We ran HSE06 on the (010) surface of Al2Si2O7 in C2/m (8.1 Å film) and found that its calculated E$_{gap}$ is 6.35 eV.